Relaxed structures from a DFT study of Ru substituting for Al at the Σ3 (112)[1-10] symmetric tilt grain boundary in L12 Al3Sc

They can include metastable forms and reference structures, such as a clean host or a free molecule. Learned potentials proposed many of the starting structures, and made any amorphous part.

A periodic cell (Al179RuSc60), relaxed in r2SCAN with the first 40 atoms held:
240
Lattice="11.5587 7.0782 0 -11.5587 7.0782 0 0 0 25.6101" pbc="T T T"
Sc 0 2.244 0.125
Sc 0 9.322 0.125
Al -7.167 4.613 0.354
Al -4.392 4.613 0.354
Al 4.392 4.613 0.354
Al 7.167 4.613 0.354
Al -1.486 4.699 0.416
Al 1.485 4.699 0.416
Al -1.486 11.777 0.416
Al 1.485 11.777 0.416
Sc -2.957 2.21 0.86
Sc 2.957 2.21 0.86
Al -5.78 9.195 0.866
Al 5.779 9.195 0.866
Sc -2.957 9.288 0.86
Sc 2.957 9.288 0.86
Al -10.169 7.025 1.826
Al -1.39 7.025 1.826
Al 1.39 7.025 1.826
Al 10.169 7.025 1.826
Al -7.186 6.944 1.862
Al -4.374 6.944 1.862
Al 4.373 6.943 1.862
Al 7.185 6.943 1.862
Al -5.78 4.835 23.697
Sc -2.883 4.805 23.654
Sc 2.883 4.805 23.654
Al 5.779 4.835 23.697
Sc -2.883 11.883 23.654
Sc 2.883 11.883 23.654
Al 0 4.733 23.753
Al 0 11.811 23.753
Al -9.997 7.127 24.718
Al -1.562 7.127 24.718
Al 1.562 7.127 24.718
Al 9.997 7.127 24.718
Al -7.208 7.172 24.718
Al -4.351 7.172 24.718
Al 4.351 7.172 24.718
Al 7.208 7.172 24.718
Al -2.901 4.572 2.748
Al 2.902 4.565 2.748
Al -2.901 11.647 2.746
Al 2.901 11.646 2.745
Sc -5.781 4.558 2.779
Sc -0.001 4.613 2.778
Sc 5.78 4.56 2.787
Sc 0.002 11.69 2.777
Al -1.424 2.218 3.412
Al 1.423 2.219 3.414
Al -1.422 9.293 3.41
Al 1.426 9.294 3.414
Al -7.225 9.275 3.47
Al -4.336 9.275 3.474
Al 4.338 9.273 3.472
Al 7.223 9.278 3.471
Sc -8.676 6.961 4.356
Al -5.782 6.956 4.354
Sc -2.884 6.966 4.368
Al 0.002 6.973 4.354
Sc 2.888 6.955 4.364
Al 5.783 6.962 4.354
Sc 8.678 6.963 4.355
Al 0 14.056 4.351
Al -7.226 4.607 5.232
Al -4.333 4.61 5.233
Al -1.444 4.616 5.229
Al 1.443 4.611 5.226
Al 4.334 4.597 5.238
Al 7.22 4.609 5.249
Al -1.444 11.692 5.221
Al 1.447 11.693 5.227
Sc -0.007 2.246 5.983
Al 2.881 2.248 5.991
Al -2.887 2.251 5.986
Sc -5.781 9.307 5.998
Al -2.883 9.326 5.999
Sc 0.005 9.324 5.973
Al 2.884 9.326 5.988
Sc 5.777 9.311 5.998
Al 7.234 6.951 6.849
Al -7.231 6.948 6.866
Al 4.34 6.933 6.867
Al -10.118 6.96 6.875
Al -4.33 6.955 6.872
Al -1.429 6.954 6.877
Al 1.446 6.952 6.873
Al 10.116 6.957 6.88
Sc -2.863 11.671 7.74
Al -5.783 4.588 7.761
Sc -2.898 4.604 7.779
Al 0.002 4.607 7.758
Sc 2.9 4.6 7.777
Al 0.009 11.682 7.765
Sc 2.894 11.681 7.772
Al 5.824 4.546 7.886
Al -1.433 2.235 8.486
Al 1.436 2.238 8.481
Al -7.235 9.284 8.462
Al -1.415 9.301 8.471
Al 1.441 9.308 8.471
Al 4.329 9.296 8.472
Al 7.23 9.28 8.471
Al -4.339 9.359 8.506
Sc -5.779 6.956 9.346
Sc 5.768 6.958 9.329
Al 2.911 6.94 9.399
Al 8.611 6.867 9.411
Al -8.655 6.957 9.383
Al -2.905 6.966 9.391
Sc 0.012 6.972 9.409
Sc -0.008 14.054 9.414
Ru 7.197 4.58 10.179
Al -1.497 4.689 10.391
Al 1.529 4.705 10.392
Al 1.496 11.784 10.378
Al -7.195 4.664 10.493
Al -4.356 4.66 10.513
Al 4.522 4.666 10.546
Al -1.649 11.825 10.458
Sc -2.894 2.236 10.845
Sc 2.89 2.284 10.841
Sc 2.879 9.356 10.849
Al -5.734 9.452 10.835
Al -0.001 2.347 10.943
Al 5.783 9.291 10.905
Sc -2.892 9.386 10.853
Al -0.006 9.457 10.932
Al 7.209 6.689 11.788
Al -10.001 7.043 11.909
Al -7.206 7.011 11.909
Al -4.363 7.011 11.911
Al -1.55 7.041 11.911
Al 1.545 7.048 11.919
Al 4.33 7.013 11.93
Al 10.011 7.053 11.933
Sc 0.011 4.84 12.93
Sc 0.013 11.926 12.927
Al 7.165 9.536 13.148
Al -7.16 9.56 13.133
Al -1.484 2.388 13.215
Al 1.491 2.389 13.214
Al -4.385 9.536 13.158
Al -1.464 9.465 13.217
Al 1.487 9.466 13.219
Al 4.393 9.553 13.157
Al 5.786 4.947 13.598
Al -5.773 4.971 13.65
Sc -2.953 4.885 13.656
Sc 2.959 4.875 13.668
Sc -2.933 11.929 13.675
Sc 2.962 11.956 13.67
Al -10.168 7.142 14.623
Al -1.381 7.144 14.626
Al 1.394 7.14 14.634
Al 10.175 7.14 14.633
Al 7.191 7.202 14.609
Al -7.176 7.226 14.654
Al -4.369 7.219 14.666
Al 4.38 7.216 14.663
Al -2.898 2.513 15.538
Al 2.907 2.516 15.541
Al -2.894 9.587 15.549
Al 2.907 9.59 15.548
Sc 0.002 2.474 15.579
Sc -5.775 9.608 15.569
Sc 0.006 9.551 15.585
Sc 5.789 9.594 15.573
Al -1.421 4.867 16.212
Al 1.427 4.867 16.212
Al -1.418 11.942 16.216
Al 1.429 11.947 16.21
Al -7.212 4.885 16.271
Al -4.332 4.883 16.27
Al 4.34 4.884 16.273
Al 7.226 4.882 16.267
Al 5.786 7.195 17.146
Sc 8.674 7.196 17.147
Al 0.003 0.103 17.151
Sc -8.669 7.198 17.156
Al -5.774 7.203 17.156
Sc -2.88 7.196 17.161
Al 0.003 7.18 17.153
Sc 2.888 7.197 17.163
Al -1.445 2.464 18.022
Al 1.446 2.462 18.024
Al -1.441 9.54 18.028
Al 1.449 9.54 18.028
Al -7.224 9.553 18.026
Al -4.329 9.552 18.028
Al 4.338 9.55 18.029
Al 7.229 9.55 18.026
Sc -5.775 4.847 18.802
Al -2.879 4.83 18.791
Sc 0.003 4.827 18.779
Al 2.884 4.83 18.789
Sc 5.781 4.846 18.802
Al -2.879 11.907 18.787
Sc 0.006 11.904 18.779
Al 2.886 11.91 18.789
Al -10.117 7.195 19.67
Al -7.228 7.209 19.662
Al -4.325 7.209 19.663
Al -1.438 7.195 19.674
Al 1.441 7.194 19.674
Al 4.332 7.208 19.662
Al 7.234 7.207 19.659
Al 10.121 7.196 19.667
Sc -2.892 2.473 20.567
Al 0 2.464 20.55
Sc 2.894 2.473 20.566
Al 0.002 9.543 20.553
Al -5.777 9.57 20.555
Sc -2.892 9.551 20.569
Sc 2.896 9.551 20.569
Al 5.782 9.57 20.554
Al -1.431 4.837 21.283
Al 1.432 4.838 21.282
Al -7.227 4.863 21.277
Al -4.327 4.863 21.274
Al 4.331 4.863 21.276
Al 7.232 4.863 21.273
Al -1.431 11.916 21.282
Al 1.434 11.917 21.282
Sc -5.777 7.211 22.14
Sc 5.782 7.21 22.139
Sc 0.001 0.1 22.208
Al -8.655 7.205 22.189
Al -2.901 7.205 22.188
Sc 0.001 7.178 22.211
Al 2.905 7.205 22.19
Al 8.657 7.205 22.187
Al -1.493 2.384 23.177
Al 1.493 2.385 23.177
Al -1.494 9.462 23.179
Al 1.495 9.462 23.179
Al -7.201 9.495 23.288
Al -4.359 9.496 23.286
Al 4.36 9.495 23.29
Al 7.2 9.496 23.286

A slab (Al179RuSc60, net moment 1.5 μB), relaxed in r2SCAN with the first 40 atoms held:
240
Lattice="11.5587 7.0782 0 -11.5587 7.0782 0 0 0 37.88" pbc="T T F"
Sc -2.837 4.815 17.928
Sc 2.929 4.818 17.918
Sc -2.837 11.892 17.928
Sc 2.929 11.896 17.918
Al -5.735 4.847 17.97
Al 0.047 4.75 18.023
Al 5.824 4.847 17.97
Al 0.047 11.828 18.023
Al -9.948 7.14 18.99
Al -1.516 7.138 18.99
Al 1.611 7.14 18.99
Al 10.043 7.139 18.99
Al -7.164 7.185 18.992
Al -4.304 7.18 18.992
Al 4.395 7.185 18.992
Al 7.255 7.18 18.992
Sc 0.047 2.251 20.009
Sc 0.047 9.329 20.009
Al -7.126 4.617 20.231
Al -4.346 4.615 20.234
Al 4.433 4.617 20.231
Al 7.213 4.615 20.234
Al -1.445 4.704 20.295
Al 1.534 4.707 20.292
Al -1.445 11.782 20.295
Al 1.534 11.785 20.292
Sc -2.911 2.212 20.728
Sc 2.998 2.212 20.741
Al -5.736 9.197 20.747
Al 5.823 9.198 20.747
Sc -2.911 9.29 20.728
Sc 2.998 9.29 20.741
Al -7.139 6.947 21.748
Al 4.42 6.946 21.748
Al -10.132 7.026 21.709
Al -1.352 7.026 21.714
Al 1.427 7.026 21.709
Al 10.207 7.026 21.714
Al -4.331 6.947 21.751
Al 7.228 6.947 21.751
Al -2.581 7.11 6.501
Al -0.08 0.519 6.566
Al 8.632 7.228 6.566
Al 0.092 7.71 6.598
Al -5.533 7.161 6.678
Al 1.618 2.499 7.145
Ru 6.076 7.356 7.132
Al 1.761 9.596 7.141
Al -1.641 2.523 7.226
Al 4.471 9.336 7.165
Al -7.178 9.407 7.211
Al 7.262 9.509 7.204
Al -1.671 9.579 7.189
Al -4.292 9.471 7.271
Sc -0.054 4.979 7.482
Sc -0.01 11.972 7.52
Al 5.806 4.848 7.86
Al -5.747 4.793 8.005
Sc 2.993 4.768 8.024
Sc 3.039 11.871 8.02
Sc -2.969 4.816 8.14
Sc -2.969 11.884 8.124
Al -10.042 7.187 8.755
Al 1.539 7.178 8.792
Al -7.179 7.193 8.927
Al -1.422 7.197 8.927
Al 4.389 7.164 8.895
Al 10.131 7.181 8.914
Al -4.244 7.225 9.027
Al 7.335 7.2 9.096
Al 2.929 2.434 9.709
Sc 0.052 2.488 9.701
Al 2.961 9.523 9.697
Sc 0.059 9.559 9.686
Al -2.845 2.472 9.8
Al -2.848 9.538 9.786
Sc 5.83 9.547 9.813
Sc -5.743 9.559 9.803
Al 1.463 11.947 10.45
Al -1.362 4.867 10.512
Al 1.459 4.862 10.476
Al -1.36 11.929 10.505
Al -7.19 4.841 10.571
Al -4.303 4.846 10.621
Al 4.37 4.83 10.558
Al 7.263 4.82 10.617
Al 0.054 0.125 11.378
Sc -8.64 7.2 11.424
Al -5.746 7.2 11.444
Al 0.068 7.209 11.385
Sc 2.949 7.202 11.401
Sc -2.83 7.194 11.477
Al 5.822 7.199 11.478
Sc 8.727 7.194 11.479
Al 1.481 2.487 12.236
Al 1.495 9.562 12.226
Al -1.386 2.485 12.261
Al -7.188 9.544 12.28
Al -4.289 9.544 12.299
Al -1.378 9.558 12.255
Al 4.378 9.551 12.292
Al 7.274 9.556 12.312
Sc -5.738 4.846 13.094
Al -2.829 4.828 13.095
Sc 0.048 4.848 13.059
Al 2.921 4.837 13.055
Sc 5.82 4.832 13.1
Al -2.829 11.899 13.084
Sc 0.054 11.92 13.051
Al 2.924 11.911 13.066
Al -10.073 7.213 13.929
Al -7.196 7.214 13.932
Al -4.28 7.216 13.949
Al -1.385 7.213 13.946
Al 1.495 7.213 13.923
Al 4.366 7.214 13.931
Al 7.278 7.211 13.949
Al 10.172 7.21 13.947
Al 0.047 2.48 14.802
Sc 2.935 2.485 14.826
Al -5.736 9.57 14.813
Sc -2.842 9.556 14.844
Al 0.049 9.555 14.797
Sc 2.937 9.562 14.833
Al 5.822 9.573 14.817
Sc -2.845 2.48 14.853
Al -7.185 4.871 15.548
Al 1.478 4.851 15.547
Al 4.373 4.87 15.546
Al 1.478 11.928 15.547
Al -1.384 4.849 15.558
Al -4.285 4.868 15.557
Al 7.276 4.863 15.556
Al -1.382 11.924 15.555
Sc -5.736 7.221 16.414
Sc 5.824 7.218 16.411
Sc 0.047 0.116 16.475
Al -8.612 7.219 16.454
Al -2.857 7.216 16.465
Sc 0.048 7.196 16.475
Al 2.948 7.218 16.454
Al 8.702 7.214 16.465
Al 1.542 2.397 17.447
Al 1.545 9.474 17.449
Al -1.45 2.394 17.457
Al -1.45 9.472 17.455
Al -7.158 9.506 17.559
Al -4.309 9.504 17.571
Al 4.404 9.507 17.555
Al 7.247 9.503 17.571
Al -2.857 4.576 22.625
Al 2.944 4.574 22.624
Al -2.857 11.655 22.625
Al 2.944 11.652 22.624
Sc -5.739 4.563 22.657
Sc 0.046 4.616 22.651
Sc 5.819 4.564 22.656
Sc 0.046 11.694 22.652
Al -1.382 2.222 23.289
Al 1.465 2.22 23.29
Al -4.29 9.28 23.35
Al -1.382 9.3 23.288
Al 1.466 9.298 23.291
Al 7.268 9.28 23.35
Al -7.175 9.281 23.355
Al 4.384 9.28 23.355
Sc -8.63 6.974 24.236
Al -5.73 6.966 24.233
Al 0.036 6.984 24.223
Sc 2.929 6.974 24.238
Al 5.828 6.966 24.233
Al 0.036 14.062 24.223
Sc -2.843 6.971 24.261
Sc 8.715 6.971 24.262
Al -7.177 4.61 25.111
Al -4.293 4.611 25.101
Al -1.399 4.611 25.089
Al 1.488 4.612 25.1
Al 4.382 4.61 25.11
Al 7.265 4.611 25.101
Al -1.399 11.689 25.09
Al 1.488 11.69 25.101
Al -2.841 2.235 25.896
Sc 0.035 2.25 25.86
Al 2.933 2.242 25.914
Sc -5.722 9.32 25.879
Al -2.841 9.313 25.895
Sc 0.035 9.327 25.861
Al 2.933 9.322 25.915
Sc 5.836 9.319 25.879
Al -10.111 6.967 26.727
Al -7.139 6.962 26.73
Al 1.449 6.968 26.73
Al 4.418 6.963 26.733
Al -4.289 6.959 26.797
Al -1.398 6.962 26.791
Al 7.269 6.959 26.798
Al 10.16 6.962 26.791
Sc -2.843 4.563 27.541
Sc -2.844 11.641 27.541
Al -5.716 4.586 27.649
Al 0.029 4.587 27.64
Sc 2.933 4.627 27.605
Al 0.028 11.665 27.639
Sc 2.933 11.706 27.611
Al 5.841 4.586 27.65
Al -1.379 2.226 28.45
Al 1.449 2.275 28.439
Al -7.139 9.354 28.442
Al 1.449 9.35 28.44
Al 4.42 9.35 28.442
Al -4.306 9.303 28.455
Al -1.38 9.305 28.451
Al 7.254 9.302 28.456
Al -8.625 7.117 28.987
Al 2.934 7.108 28.997
Al -2.844 6.848 29.329
Al 8.715 6.848 29.329
Sc -5.774 6.954 29.366
Sc 0.088 6.952 29.364
Sc 5.786 6.954 29.368
Sc 0.09 14.031 29.363
Al -7.051 4.487 30.185
Al -4.259 4.541 30.177
Al -1.424 4.542 30.179
Al 1.372 4.495 30.178
Al 4.494 4.494 30.186
Al 7.296 4.542 30.177
Al -1.427 11.62 30.18
Al 1.36 11.567 30.177
Sc -2.838 2.107 30.911
Sc 2.938 2.112 30.923
Al 0.016 2.341 30.921
Sc -2.843 9.185 30.911
Sc 2.938 9.197 30.924
Al -5.703 9.419 30.927
Al 0.011 9.416 30.924
Al 5.86 9.415 30.93
Al -8.631 6.213 31.395
Al 2.926 6.225 31.414

A slab (Al179RuSc60, net moment 0.2 μB), relaxed in r2SCAN with the first 40 atoms held:
240
Lattice="11.5587 7.0782 0 -11.5587 7.0782 0 0 0 37.88" pbc="T T F"
Sc -2.837 4.815 17.928
Sc 2.929 4.818 17.918
Sc -2.837 11.892 17.928
Sc 2.929 11.896 17.918
Al -5.735 4.847 17.97
Al 0.047 4.75 18.023
Al 5.824 4.847 17.97
Al 0.047 11.828 18.023
Al -9.948 7.14 18.99
Al -1.516 7.138 18.99
Al 1.611 7.14 18.99
Al 10.043 7.139 18.99
Al -7.164 7.185 18.992
Al -4.304 7.18 18.992
Al 4.395 7.185 18.992
Al 7.255 7.18 18.992
Sc 0.047 2.251 20.009
Sc 0.047 9.329 20.009
Al -7.126 4.617 20.231
Al -4.346 4.615 20.234
Al 4.433 4.617 20.231
Al 7.213 4.615 20.234
Al -1.445 4.704 20.295
Al 1.534 4.707 20.292
Al -1.445 11.782 20.295
Al 1.534 11.785 20.292
Sc -2.911 2.212 20.728
Sc 2.998 2.212 20.741
Al -5.736 9.197 20.747
Al 5.823 9.198 20.747
Sc -2.911 9.29 20.728
Sc 2.998 9.29 20.741
Al -7.139 6.947 21.748
Al 4.42 6.946 21.748
Al -10.132 7.026 21.709
Al -1.352 7.026 21.714
Al 1.427 7.026 21.709
Al 10.207 7.026 21.714
Al -4.331 6.947 21.751
Al 7.228 6.947 21.751
Al 9.029 7.095 6.446
Al -2.598 7.12 6.492
Al 0.119 0.663 6.612
Al 0.081 7.698 6.606
Al 6.13 6.691 6.721
Al -5.459 7.104 6.69
Al 1.807 2.564 7.117
Al 1.744 9.606 7.114
Al -1.703 2.51 7.157
Al 4.442 9.302 7.247
Al -1.704 9.584 7.195
Al 7.233 9.231 7.262
Al -7.041 9.531 7.308
Al -4.361 9.511 7.331
Sc -0.036 4.943 7.465
Sc -0.065 12.05 7.452
Sc 3.142 4.869 7.941
Al -5.79 4.764 8.015
Sc 3.006 11.87 8.039
Sc -3.015 4.789 8.086
Sc -3.078 11.909 8.062
Ru 5.812 4.717 8.236
Al -10.016 7.173 8.797
Al 1.579 7.184 8.781
Al -7.187 7.21 8.895
Al -1.414 7.169 8.913
Al 10.095 7.19 8.907
Al 4.514 7.135 8.971
Al -4.221 7.223 9.033
Al 7.236 7.156 9.094
Sc 0.055 2.475 9.649
Al 2.95 2.469 9.702
Al 2.962 9.509 9.705
Sc 0.062 9.56 9.661
Al -2.857 2.437 9.769
Al -2.842 9.531 9.792
Sc -5.726 9.509 9.88
Sc 5.835 9.567 9.85
Al 1.486 4.869 10.422
Al -1.355 4.848 10.469
Al 4.422 4.853 10.534
Al -1.393 11.933 10.478
Al 1.446 11.948 10.458
Al -7.206 4.847 10.58
Al -4.284 4.836 10.616
Al 7.212 4.841 10.591
Al 0.057 0.126 11.367
Sc -8.634 7.21 11.42
Al 0.066 7.202 11.363
Sc 2.931 7.202 11.433
Al -5.742 7.174 11.452
Sc -2.828 7.183 11.472
Al 5.819 7.208 11.488
Sc 8.731 7.194 11.492
Al -1.374 2.488 12.24
Al 1.478 2.493 12.214
Al -1.374 9.556 12.246
Al 1.483 9.57 12.224
Al 4.366 9.549 12.293
Al 7.282 9.549 12.307
Al -7.193 9.557 12.296
Al -4.272 9.556 12.316
Sc 0.056 4.853 13.043
Sc 0.043 11.93 13.046
Sc -5.738 4.837 13.092
Al -2.82 4.82 13.084
Al 2.923 4.835 13.052
Sc 5.821 4.841 13.117
Al -2.834 11.9 13.077
Al 2.914 11.913 13.064
Al -10.075 7.216 13.923
Al -7.197 7.212 13.935
Al -4.278 7.209 13.949
Al -1.383 7.212 13.938
Al 1.487 7.214 13.928
Al 4.361 7.213 13.944
Al 10.175 7.214 13.944
Al 7.283 7.213 13.959
Sc -2.839 2.479 14.847
Al 0.049 2.481 14.79
Sc 2.935 2.486 14.822
Al -5.735 9.57 14.825
Sc -2.84 9.557 14.842
Al 0.047 9.557 14.793
Sc 2.933 9.562 14.835
Al 5.823 9.571 14.821
Al 1.475 4.85 15.546
Al -7.188 4.868 15.546
Al 1.475 11.93 15.546
Al -1.381 4.848 15.553
Al -4.28 4.864 15.554
Al 4.373 4.868 15.553
Al 7.276 4.862 15.562
Al -1.381 11.926 15.555
Sc -5.735 7.216 16.412
Sc 5.824 7.219 16.417
Sc 0.047 0.118 16.475
Al -8.613 7.219 16.451
Al -2.855 7.215 16.463
Sc 0.046 7.196 16.475
Al 2.946 7.219 16.456
Al 8.703 7.216 16.465
Al 1.544 2.397 17.445
Al -1.45 2.396 17.458
Al -1.449 9.473 17.452
Al 1.544 9.474 17.452
Al -7.157 9.506 17.554
Al -4.31 9.503 17.564
Al 4.402 9.508 17.559
Al 7.249 9.504 17.574
Al -2.857 4.577 22.625
Al 2.944 4.574 22.624
Al -2.857 11.655 22.625
Al 2.944 11.652 22.624
Sc -5.739 4.564 22.656
Sc 0.046 4.616 22.652
Sc 5.819 4.564 22.657
Sc 0.046 11.694 22.651
Al -1.382 2.222 23.289
Al 1.465 2.22 23.291
Al -4.29 9.281 23.349
Al -1.382 9.301 23.288
Al 1.465 9.298 23.291
Al 7.268 9.28 23.35
Al -7.175 9.281 23.355
Al 4.384 9.281 23.355
Sc -8.63 6.974 24.237
Al -5.73 6.966 24.233
Al 0.036 6.985 24.223
Sc 2.929 6.974 24.237
Al 5.828 6.966 24.233
Al 0.036 14.063 24.223
Sc -2.843 6.972 24.262
Sc 8.715 6.972 24.262
Al -7.177 4.61 25.11
Al -4.293 4.611 25.101
Al -1.399 4.612 25.089
Al 1.488 4.613 25.101
Al 4.381 4.611 25.111
Al 7.265 4.611 25.101
Al -1.399 11.69 25.089
Al 1.488 11.691 25.101
Al -2.841 2.235 25.895
Sc 0.035 2.25 25.861
Al 2.933 2.244 25.915
Sc -5.723 9.32 25.878
Al -2.841 9.313 25.896
Sc 0.035 9.328 25.861
Al 2.933 9.321 25.915
Sc 5.836 9.32 25.879
Al -10.111 6.968 26.728
Al -7.14 6.963 26.731
Al 1.448 6.968 26.728
Al 4.419 6.963 26.731
Al -4.29 6.959 26.797
Al -1.398 6.962 26.791
Al 7.269 6.96 26.797
Al 10.16 6.963 26.791
Sc -2.844 4.563 27.541
Sc -2.843 11.642 27.541
Al -5.717 4.586 27.65
Al 0.028 4.588 27.639
Sc 2.933 4.628 27.609
Al 5.842 4.586 27.65
Al 0.028 11.666 27.64
Sc 2.933 11.706 27.608
Al 1.448 2.274 28.44
Al -7.139 9.352 28.442
Al 1.448 9.352 28.44
Al 4.42 9.352 28.442
Al -1.38 2.227 28.45
Al -4.305 9.303 28.455
Al -1.379 9.305 28.45
Al 7.253 9.303 28.456
Al -8.625 7.114 28.991
Al 2.934 7.115 28.99
Al -2.844 6.848 29.329
Al 8.715 6.848 29.329
Sc -5.774 6.954 29.366
Sc 0.089 6.952 29.363
Sc 5.784 6.954 29.366
Sc 0.089 14.031 29.363
Al -7.058 4.491 30.186
Al -4.261 4.541 30.177
Al -1.426 4.542 30.18
Al 1.364 4.492 30.177
Al 4.503 4.49 30.185
Al 7.298 4.541 30.177
Al -1.426 11.62 30.18
Al 1.366 11.57 30.178
Sc -2.841 2.107 30.911
Sc 2.938 2.117 30.923
Al 0.012 2.339 30.923
Sc -2.84 9.185 30.911
Sc 2.938 9.194 30.923
Al -5.701 9.417 30.929
Al 0.013 9.417 30.922
Al 5.858 9.417 30.928
Al -8.632 6.22 31.403
Al 2.927 6.218 31.401
